First-principles data

Compound; Space group; Functional; Result
Ta₆Nb₃Te₂S₃; P2₁/m; r²SCAN; "average partial charge on tantalum by Bader partitioning 0.41 e; average partial charge on niobium by Bader partitioning 0.96 e; average partial charge on tellurium by Bader partitioning -0.69 e; average partial charge on sulfur by Bader partitioning -1.32 e"
Na₂Ca₃B₅O₈(SO₄)₂(OH)₂Cl; C2/c; r²SCAN; "average partial charge on sodium by Bader partitioning 0.91 e; average partial charge on calcium by Bader partitioning 1.68 e; average partial charge on hydrogen by Bader partitioning 0.61 e; average partial charge on boron by Bader partitioning 2.43 e; average partial charge on sulfur by Bader partitioning 4.09 e; average partial charge on chlorine by Bader partitioning -0.79 e"
Hf₄C₂SbS; P6̄m2; r²SCAN; "average partial charge on hafnium by Bader partitioning 1.77 e; average partial charge on carbon by Bader partitioning -2.28 e; average partial charge on antimony by Bader partitioning -1.11 e; average partial charge on sulfur by Bader partitioning -1.43 e"
Hf₃Ti₂In₃; P6₃/mcm; r²SCAN; "average partial charge on hafnium by Bader partitioning 0.96 e; average partial charge on titanium by Bader partitioning 1.00 e; average partial charge on indium by Bader partitioning -1.62 e"
K2Co(NO2)2Cl2; P-1; r2SCAN+U; "average partial charge on potassium by Bader partitioning 0.88 e; average partial charge on cobalt by Bader partitioning 1.38 e; average partial charge on nitrogen by Bader partitioning 0.46 e; average partial charge on chlorine by Bader partitioning -0.76 e; average partial charge on oxygen by Bader partitioning -0.63 e"
K₂CaNiF₆; Fm3̄m; r2SCAN+U; "average partial charge on potassium by Bader partitioning 0.90 e; average partial charge on calcium by Bader partitioning 1.65 e; average partial charge on nickel by Bader partitioning 1.49 e; average partial charge on fluorine by Bader partitioning -0.82 e"
Sc₂PtCu; P4/mmm; r²SCAN; "average partial charge on scandium by Bader partitioning 1.59 e; average partial charge on platinum by Bader partitioning -2.04 e; average partial charge on copper by Bader partitioning -1.15 e"
Ra2LuMoO6; Immm; r2SCAN+U; "average partial charge on radium by Bader partitioning 1.61 e; average partial charge on lutetium by Bader partitioning 2.18 e; average partial charge on molybdenum by Bader partitioning 2.63 e; average partial charge on oxygen by Bader partitioning -1.34 e"